formula  space group  functional  shear modulus [GPa]  Young's modulus [GPa]
InTa3Se6  P-62m  DFT-PBEsol  25  62
erbium oxysulfide (Er2O2S)  P-3m1  DFT-r2SCAN  76  193
LiYMgWN4  I-4  DFT-r2SCAN  35  92
magnesium acetylide (MgC2)  P4_2/mnm  DFT-r2SCAN  29  78
TcRh  Pmma  DFT-r2SCAN  178  449
Zr4Mo  P-1  DFT-r2SCAN  32  86
Fe4CoCu  P3m1  DFT-r2SCAN  80  208
Ag3Au3Ge10P12  R3m  r2SCAN+rVV10  43  110
Re2OsC  P6_3/mmc  DFT-PBEsol  223  567
molybdenum(VI) oxide (MoO3)  R3  DFT-r2SCAN  23  56
PaMn2  P6_3/mmc  DFT-r2SCAN  64  149
Na5Ca2N  P-3m1  r2SCAN+rVV10  7  18
SnGe2Te3  P3m1  r2SCAN+rVV10  26  62
ordered CdSe0.75S0.25  Pmn2_1  DFT-r2SCAN  15  42
TiNb3O6  R-3  r2SCAN+U  79  204
gallium antimonate (GaSbO4)  P2_1/c  DFT-r2SCAN  108  276
Pd5Cu2In2  Cmcm  DFT-r2SCAN  51.5  139
NaMg2B6C6  P-31m  DFT-r2SCAN  59  151
PbBiMnO4  P2_1/c  r2SCAN+U  20  53
Pt3SeS2  P4_2/mmc  DFT-r2SCAN  31  88
Lu2ZrS5  C2/c  r2SCAN+rVV10  32  82
AgCuHgGeTe4  I-4  r2SCAN+rVV10  17  47
MgAl3  P4/mmm  DFT-r2SCAN  36  92
TlGe2BO6  I4_1/a  DFT-r2SCAN  32  83
Rb2AlOHF5  P2  r2SCAN+rVV10  20  51
Ti2O2N  C2/m  DFT-PBEsol  107  274
Ni3Cu  Pm-3m  DFT-r2SCAN  88  231
BaB3C12N3H  P-6  DFT-r2SCAN  96  231
Gd2CuMnO6  P2_1/m  r2SCAN+U  73  193
ScNbMoC3  P3m1  DFT-PBEsol  188  460
Ti4TaB4N3  P-3m1  DFT-PBEsol  216  521
MoGaGe2  P42/mnm  DFT-r2SCAN  59  152